At the PBEsol level, the hcp Ru(0001)/28.1 O atoms per nm²/hcp Ru(0001) junction (bottom layer named first, in-plane close-packed directions parallel) (remark: the same calculation in r2SCAN missed its lab check; an idealized interface; a small or negative work is unsure; a lower structure may exist) shows a work of separation at the weakest cut of 0.00 J/m2.
At the PBEsol level, vacancy-compensated Sc-doped Pca2₁ Hf0.5Zr0.5O2, Sc on 12.5% of cation sites and vacancies on 3.12% of O sites (film orientation (001), +2% biaxial strain, Hf14Zr14Sc4O62 simulation cell, one quasi-random structure) (remark: not checked against measurements) shows a direction-averaged clamped-strain static permittivity of 28.6, an out-of-plane static relative permittivity of the film, strain-clamped of 33.3, an average high-frequency dielectric constant ε∞ of 5.21, a low-frequency dielectric constant along [100], the long axis, at constant strain of 22.4, a static dielectric constant along b at fixed strain of 30.0 and a static dielectric tensor component ε33 at fixed strain, with 3 along the polar axis c of 33.3.